Calculated properties

| compound | space group | case | theory | result |
|---|---|---|---|---|
| w-AlN | - | missing N atom adjacent to C on the N site, charge +1, spin 1/2, about Cs symmetry, nucleus: Al with 3 N at 1.90 to 1.92 Å and 1 C at 1.99 Å, 5.98 Å from the atom with the most spin | PBEsol on HSE06 geometries | e²qQ/h of ²⁷Al 1.83 MHz; atomic spin population (Voronoi partitioning) 0.021 electrons |
| alpha-Al₂O₃ | R3̄c, rhombohedral | missing Al atom, charge -2, spin 1/2, about C1 symmetry, nucleus: Al with 6 O at 1.83 to 1.95 Å, 1.87 Å from the atom with the most spin | HSE06 | e²qQ/h of ²⁷Al -1.65 MHz; quadrupolar asymmetry parameter ηQ 0.36; atomic spin population (Voronoi partitioning) -0.007 electrons; net s-electron spin within the atom's projector augmented-wave sphere -0.003 electrons; p contribution to the site's PAW-sphere spin magnetisation -0.005 electrons; Nd↑ − Nd↓ in the atom's PAW sphere -0.001 electrons |